First-principles data

Crystal  Symmetry  Method  Remark  Result
I4/mmm Ba2ZrS4(001) on Fd-3m Si(110), fit 2  -  r2SCAN+rVV10 with HSE06 band edges  -  valence offset (film less substrate) -1.54 eV; conduction offset (film less substrate) -1.29 eV
trigonal Sb2Te(0001) contact to orthorhombic inverse perovskite Sr3SiO(010)  -  r2SCAN+rVV10 with HSE06 band edges  this method failed a lab check: a barrier's change between two metals on one substrate  electron barrier 0.766 eV; hole barrier -0.0832 eV
trigonal TiTe2(0001) contact to tetragonal CuInS2(101)  -  r2SCAN+rVV10 with HSE06 band edges  this method failed a lab check: a barrier's change between two metals on one substrate  electron barrier 0.510 eV; hole barrier 0.678 eV
face-centered cubic Th(100) with an α-Co2Si(100) overlayer  -  r2SCAN+rVV10  -  work of separation 4.82 J/m²; shortest distance across 2.56 Å; contact potential 0.537 eV
cubic ZnSe(110) with a cubic ScPd3(110) overlayer  -  r2SCAN+rVV10  this method failed a lab check: work of separation  work of separation 2.07 J/m²
Pm-3m Cu3Au(100) on P4/mmm Ba2Nb5O9(001)  -  r2SCAN+rVV10  -  work of separation 1.45 J/m²; shortest distance across 2.27 Å; contact potential 1.47 eV
tetragonal Pr2O2Te(101) with a tetragonal SnO2(110) overlayer  -  r2SCAN+rVV10  -  work of separation 1.06 J/m²; shortest distance across 2.41 Å; interface dipole 2.18 eV
Ni3Sn  P63/mmc  r2SCAN+rVV10  -  work of adhesion to Zn(0001) by r2SCAN+rVV10 2.45 J/m²; energy of the interface with Zn(0001) by r2SCAN+rVV10 0.01 J/m²; wetting ratio with Zn(0001) by r2SCAN+rVV10 2.058
rhombohedral RbLuS2(0001) with a monoclinic CuAl(10-1) overlayer, fit 2  -  r2SCAN+rVV10  this method failed a lab check: work of separation  work of separation 0.362 J/m²
tetragonal La8Ir5Ag  I-4, tetragonal  r2SCAN meta-GGA  -  volume 26.7 Å³ per atom
monoclinic ZrO2(11-1) on a wolframite-type ZnWO4(111) substrate  -  r2SCAN+rVV10 with HSE06 band edges  -  valence offset (film less substrate) 0.144 eV; conduction offset (film less substrate) 0.998 eV
Cm AlGa3N4(010) [wurtzite (11-20)] on Pbcn MgNb2O6(100)  -  r2SCAN+rVV10  -  work of separation 1.62 J/m²; shortest distance across 1.90 Å; interface dipole 1.81 eV
monoclinic ZnV2O6(001) on a rhombohedral Al2O3(01-12) substrate  -  r2SCAN+rVV10 with HSE06 band edges  -  valence offset (film less substrate) -0.194 eV; conduction offset (film less substrate) -4.81 eV
zircon-type HfSiO4(110) on a tetragonal TeO2(101) substrate  -  r2SCAN+rVV10 with HSE06 band edges  -  valence offset (film less substrate) -1.66 eV; conduction offset (film less substrate) 1.50 eV
orthorhombic CdP2(100) with a FeB-type ZrGe(110) overlayer  -  r2SCAN+rVV10  -  shortest distance across 2.59 Å; interface dipole -0.133 eV
hexagonal NbAu2(11-20) contact to cubic MgS(100)  -  r2SCAN+rVV10 with HSE06 band edges  this method failed a lab check: a barrier's change between two metals on one substrate  electron barrier 1.15 eV; hole barrier 2.69 eV